Computed values

r2SCAN run on monoclinic Ag₂SnPbBr₆ (silver tin lead bromide) (space group Cm) finished: E_form = -0.82 eV atom⁻¹